orthorhombic PrFeO<sub>3</sub> was studied in r²SCAN+U, where its Fe–O nearest-neighbor distance equals 2.01 angstrom and its Pr–O nearest-neighbor distance equals 2.39 angstrom.